We ran r2SCAN+rVV10 on MnPtTe4 [C2/m] and found that its absolute value of the spin moment μ_S at the Mn site (SOC included) is 3.77 μ_B. We ran r2SCAN+U on FMn3O5 [P2/m] and found that its 3d orbital population per Mn atom (occupied states) is 4.8, its occupied Mn 3d band centre relative to E_F is -4.81 eV, its 2p orbital population per O atom (occupied states) is 5.0, its occupied O 2p band centre relative to E_F is -3.99 eV, its 2p orbital population per F atom (occupied states) is 5.6 and its occupied F 2p band centre relative to E_F is -5.93 eV. When Ga4PdSr [Cmcm] is calculated with DFT-r2SCAN, the zz component of the Sr electric-field-gradient tensor in its principal axis system is 3.54 ×10²¹ V/m², the η_Q(Sr) is 0.24, the unsigned quadrupole coupling constant (QCC) of Sr is 26.1 MHz, the highest NQR transition frequency for Sr is 4.33 MHz, the zz component of the Pd electric-field-gradient tensor in its principal axis system is -1.90 ×10²¹ V/m² and the η_Q(Pd) is 0.72. We ran r2SCAN+rVV10 on Cl2CsFLi2 [Cmcm] and found that its zz component of the F electric-field-gradient tensor in its principal axis system is -2.15 ×10²¹ V/m² and its η_Q(F) is 0.30. When C2FeHo [Amm2] is calculated with DFT-r2SCAN (remark: 4f moments left out), the logarithmic volume derivative of the magnetic moment is 1.33 and the bulk modulus under hydrostatic loading is 153 GPa. We ran DFT-r2SCAN on Br6CdSnTl2 [R3] and found that its E_g (r2SCAN, no SOC) is 2.02 eV. When C4H20N4O6P2Zn [P21/c] is calculated with DFT-HSE06, the calculated energy gap is 5.79 eV. When Ca2In9La [P4/mmm] is calculated with DFT-r2SCAN, the volume is 26.1 A^3/atom. We ran DFT-r2SCAN on CuIr2Ti [P4/mmm] and found that its electronic density of states at the Fermi level N(E_F) is 0.76 per eV per atom. We ran DFT-r2SCAN on Y2NiPt [P21/m] and found that its mean Bader charge on yttrium atoms is 1.62 e, its mean Bader charge on nickel atoms is -1.44 e and its mean Bader charge on platinum atoms is -1.80 e. When C12H16N6NiO2S2 [P-1] is calculated with DFT-HSE06, the calculated direct band gap is 3.29 eV. When Hf3IrZn2 [P-3m1] is calculated with DFT-r2SCAN, the volume is 17.6 A^3/atom.